Calculated properties

We ran RPBE on Cl transport along the Σ9 (221) symmetric [1$\bar{1}$0]-tilt grain boundary in face-centered cubic Cu (remark: the same calculation in r2SCAN missed its lab check) and found that its energy of substitutional Cl above the most favourable Cl configuration there is 0.05 eV, its E(Cl_Cu + V_Cu pair) − E(most stable Cl state there) is 0.00 eV and its energy difference between the Cl interstitial or interstitialcy and the most stable state of Cl there is 0.64 eV.